First-principles data

KMnGa₃ (Pm-3m); r2SCAN; density 4.76 g/cm3; energy above the lowest-energy combination of other phases 180 meV per atom; cohesion energy 2.57 eV per atom; density of states at the Fermi level 0.19 per eV per atom
CaMg₂N₂ (P-3m1); the RPA on formation and cohesion (on r2SCAN's orbitals); RPA-calculated E_form -0.95 eV per atom; RPA cohesive energy 3.72 eV per atom
Eu₃Cu₂Se₄ (C2/m); r2SCAN; maximum on-site magnetic moment 6.84 μB; magnetization 1.10 T; spin polarization ratio at the Fermi energy (absolute value) 99 %; magnetic energy difference ΔE = E_other − E_FM (lowest-energy other order) 7 meV per magnetic atom
Ni₂FeInMo₂O₈ (Pmma); r2SCAN+U; maximum on-site magnetic moment 3.75 μB; magnetization 0.07 T; magnetic energy difference ΔE = E_other − E_FM (lowest-energy other order) -139.7 meV per magnetic atom